| Compound | Space group | Case | Functional | Mean electron mass [m_e] |
|---|---|---|---|---|
| ScAlN2 | C2/m | [010]–[100] shear strain: +4.5% | LDA | 0.33 |